DFT results

TlGdZnSe₃ (space group Cmcm)
functional: r²SCAN+rVV10 shifted to the HSE06 gap
refractive index at 589 nm (along a): 2.90
refractive index at 589 nm (along b): 2.83
refractive index at 589 nm (along c): 2.84